Formula	Space group	System	Method	Remark	Change in the fault energy per 1% of sites (estimated for a dilute random solution) [mJ/m²]
Cu	Fm$\bar{3}$m	Nb_Cu at the (111) extrinsic stacking fault	r2SCAN	this method missed its lab check	0.4
Pt	Fm$\bar{3}$m	In substituting for Pt at the (111) coherent twin boundary	r2SCAN	this method missed its lab check	-3.1
Ir	Fm$\bar{3}$m	Al substituting for Ir at the (111) coherent twin boundary	r2SCAN	this method missed its lab check; the reference site may not be converged	-8.3
Au	Fm$\bar{3}$m	substitutional Mn on the Au site at the (111) intrinsic stacking fault	r2SCAN	this method missed its lab check	0.0
Rh	Fm$\bar{3}$m	Zn substituting for Rh at the (111) coherent twin boundary	r2SCAN	this method missed its lab check	-4.4
Ag	Fm$\bar{3}$m	substitutional Re on the Ag site at the (111) intrinsic stacking fault	r2SCAN	this method missed its lab check	3.6
Ru	P6$_3$/mmc	Ga substituting for Ru at the I2 intrinsic stacking fault on (0001)	r2SCAN	this method missed its lab check; the reference site may not be converged	-27.2